At the r2SCAN+rVV10 level, the reaction N2H4(g) → NH2* + NH2* (dissociative adsorption; NH2 goes to the In rest atom and NH2 to the In adatom) at an adatom and the nearest rest atom (bare In and bare In) on clean InN(0001)-2×2 with In adatoms (1.30 nm² cell) shows a length of the new N-In bond in the product (shorter of two) of 2.20 Å and a length of the new N-In bond in the product (longer of two) of 2.25 Å.